Computed values

BaY0.5La1.5PdO5 (P4/mbm), random alloy by r2SCAN => mixing energy 8.6 meV/atom, interaction parameter 0.207 eV per shared site, density 6.99 g/cm³, volume above Vegard's law 0.2 %
Hg₃MgTe₄ (P4̄3m), substitutional Al on the Mg site, in the growth that favours it most by r²SCAN+rVV10 with HSE06 band edges => formation energy with Fermi level at valence band top (charge +1) -0.59 eV, formation energy with Fermi level at valence band top (charge 0) 0.17 eV